DFT results

Compound & Symmetry & Method & Theoretical smallest direct gap [eV] \\
\hline
alpha-lithium oxide & - & PBEsol0 & 7.990 \\
rhombohedral MgHgZn2S4 & R3m, No. 160 & HSE06 hybrid DFT & 1.945 \\